{"compound": "Ta2NbWSe8", "space_group": "Pmm2", "system": "Bi_{Se} (next to 1 Ta and 2 W), on 1 of 16 sublattice sites", "method": "rev-vdW-DF2", "remark": "doubtful: it includes the strain energy of another functional's geometry", "substitution energy E_sub [eV]": 2.15}